Crystal & Symmetry & Case & Functional & Remark & Formation enthalpy [eV] \\
\hline
ordered PtSe1.8Te0.2 & P3m1, No. 156 & neutral selenium vacancy defect (VSe) (site 6 of 9), 60-atom cell, from the pure elements & r2SCAN+D3(BJ) & - & 2.1 \\
ordered Cs0.6Li0.4Br & Imm2, No. 44 & neutral cesium vacancy defect (VCs) (site 2 of 2), 30-atom cell, from the pure elements & DFT-PBEsol & doubtful: it relaxed to a cell whose proportions differ from the given one's by over 8% & 4.6 \\
Cd7HgS6Te2 & P3m1 & neutral Cd interstitial, 48-atom cell, from the pure elements & r2SCAN+D3(BJ) & - & 1.8 \\
Ta7Ir & Pm-3, No. 200 & neutral tantalum vacancy defect (VTa) (14-fold site), 32-atom cell, Ta-rich & SevenNet-0 (machine-learned potential) & - & 2.9 \\
RhNiAl2 & P4/mmm, No. 123 & neutral antisite aluminum on the nickel sublattice (AlNi) (next to 8 Al, 1 Ni and 5 Rh), 24-atom cell, from the pure elements & DFT-HSE06 & doubtful: it includes the strain energy of another functional's geometry & 1.7 \\
CdSn7O8 & Pmm2, No. 25 & neutral hydrogen interstitial defect (H_i), 32-atom cell, from the pure elements & MACE-MPA-0 (machine-learned potential) & doubtful: it includes the strain energy of another functional's geometry & 0.4 \\
WTi2SiC4 & Pm, No. 6 & neutral silicon interstitial (Si_i), 32-atom cell, from the pure elements & PET-OMAD-S (machine-learned potential) & - & 0.4 \\
CaGe3S4 & Pm & neutral S vacancy (site 4 of 4), 32-atom cell, from the pure elements & r2SCAN+rVV10 & doubtful: it includes the strain energy of another functional's geometry & 1.8 \\
K2NbCl6 & P4/mnc, No. 128 & neutral niobium vacancy defect (VNb), 36-atom cell, from the pure elements & DFT-PBEsol & - & 5.3 \\
In2PAs & Cm & neutral As vacancy (site 3 of 4), 32-atom cell, from the pure elements & DFT-PBEsol & - & 2.5 \\
ordered Ta0.125Nb0.875As0.25P0.75 & Cm, No. 8 & neutral niobium vacancy defect (VNb) (site 2 of 7), 32-atom cell, from the pure elements & DFT-r2SCAN & - & 4.4 \\
MnFe14Ge & Cmmm, No. 65 & neutral iron vacancy defect (VFe) (site 3 of 6), 32-atom cell, from the pure elements & DFT-PBEsol & - & 1.4 \\